Simulation summary

- hexagonal WC (space group P-6m2): PET-OMAD-S (machine-learned potential) (remark: without LO-TO splitting) highest zone-center phonon 637 cm⁻¹
- TaWNb₂ intermetallic (space group Fm-3m): PET-MAD-S 1.6 (machine-learned potential) (remark: without LO-TO splitting) highest zone-center phonon 185 cm⁻¹